GGA-PBE predicts that SnMnCo2 (Fm-3m, No. 225) has an energy of the cheapest swap of two unlike atoms of 1.33 eV. r²SCAN gives HfSiTe (P4/nmm) an energy of the cheapest swap of two unlike atoms of 3.13 eV.